At the r2SCAN+rVV10 level, Ba2VS4 (Pnma) shows an atomic volume of 26.4 Å³/atom.